Calculated properties

crystal  symmetry  case  method  result  measured
orthorhombic HfTaN2  Pbcm  Br_i  DFT-r2SCAN  volume change on inserting one Br atom 30.3 Å^3; M_tot(host cell + one Br atom) − M_tot(host cell) 0.00 μ_B  -
(103) tetragonal Fe5Pt3 surface  P4/mmm  -  DFT-r2SCAN  surface formation energy 2.02 J m⁻²  -
monoclinic TaNb2C3  C2/m  -  DFT-r2SCAN  ρ 9.95 g/cm³; decomposition energy ΔEd (compound minus competing phases) 13 meV atom⁻¹; E_coh 7.94 eV/atom; density of states at the Fermi energy 0.31 per eV per atom  -
tetragonal Cu2InBTe4  I-4  -  DFT-r2SCAN  net spin moment 0.00 μ_B/atom  -
tetragonal ScC  I4/mmm  -  DFT-r2SCAN  ρ 3.37 g/cm³; decomposition energy ΔEd (compound minus competing phases) 401 meV atom⁻¹; E_coh 6.01 eV/atom; density of states at the Fermi energy 0.36 per eV per atom  ScC (hexagonal): density = 3.577 g/cm³ (X-ray)
(210) monoclinic Mn4Pt10ZnGe surface  P2/m  -  DFT-r2SCAN  workfunction 5.02 eV  -
(11-23) rhombohedral Zr3ON surface  R-3  -  DFT-r2SCAN  surface formation energy 1.76 J m⁻²  -
(211) cubic Y2Mn2O7 surface  Fd-3m  -  r2SCAN+rVV10  VBM depth below vacuum 5.11 eV  -
monoclinic Hg3TeSe2  Cc  -  HSE06+D3  ρ 8.23 g/cm³; decomposition energy ΔEd (compound minus competing phases) 6 meV atom⁻¹  -
La3YO6  R-3  -  r2SCAN+rVV10  theoretical Eg 4.24 eV  -
orthorhombic Fe14CoGe  Cmmm  -  DFT-r2SCAN  ΔHf -0.05 eV/atom  -
(010) triclinic ordered CuIn0.5Al0.5Se0.5S1.5 surface  P1  -  r2SCAN+rVV10  surface formation energy 0.63 J m⁻²  -
orthorhombic Mg2HfIn3  Cmmm  -  r2SCAN+rVV10  elongation of the Wulff shape 1.11; flatness of the minimum-surface-energy crystal shape 1.129; weighted surface energy of the Wulff shape 1.03 J m⁻²; formation energy E_f of 5 nm NPs -0.019 eV/atom; ECS sphericity 0.92  -
cubic La3In5O12  Ia-3d  -  HSE06 (on a learned potential's structures, which DFT didn't relax again where its forces were small, with any size correction from that potential's own relaxations, and in HSE06's lattice)  HSE06 migration barrier of interstitial Cu along the lowest-energy path 0.77 eV  -
PbNi2V2O8  I41cd  -  r2SCAN+U  elastic shear modulus 53 GPa; modulus of elasticity 134 GPa  -
(01-12) rhombohedral Na2Pb3Br8 surface  R-3m  -  r2SCAN+rVV10  surface formation energy 0.24 J m⁻²  -